DFT results

Compound, System, Functional, Result
"TS-4 in the aqueous HF2⁻ etching of Sc2O3, modelled as Sc-O bond cleavage in the ScF2(H2O)-OSc(OH)2(H2O) cluster", "3 further explicit waters, etchant at 1 mol/L, a path on which the metal first binds the new group; at this point: Sc-O breaks", B3LYP-D4/C-PCM, Sc-O distance (bond to the leaving group) 2.994 Å; magnitude of the imaginary frequency 104 cm-1
first saddle point on the reaction path for Sc–O bond rupture by HCl in water-solvated ScCl2(H2O)-OSc(OH)2(H2O) (cluster model for Sc2O3), "3 further explicit waters, etchant at 1 mol/L, its parts already together, a path on which the metal first binds the new group; at this point: Sc-Cl forms", B3LYP-D4/C-PCM, Sc-O distance (bond to the leaving group) 2.044 Å; magnitude of the imaginary frequency 81 cm-1; Sc-Cl distance (forming bond) 3.299 Å; angle between the forming bond and the bond to the leaving group 76 degrees
gaseous Sc(OAc)3, name: tris(acetato)scandium, ωB97X-D3(BJ), Sc-O distance (center to ligand) 2.128 Å; smallest O-Sc-O angle 62 degrees; largest O-Sc-O angle 153 degrees